DFT results

Crystal; Functional; Theoretical E_gap [eV]
B2 LaTl; GGA-PBE; 0.00